Calculated properties

We ran DD-PBE0 on HSE06 geometries on a vacancy of Hf in HfZrO4 (space group Pc) (polar orthorhombic phase, Hf and Zr in alternate (001) planes, charge -1, spin 1/2, about C1 symmetry) (remark: the state is in doubt) and found that its spin population summed over all Hf atoms is 0.01 electrons, its spin population summed over all O atoms is 0.99 electrons and its spin population summed over all Zr atoms is 0.00 electrons.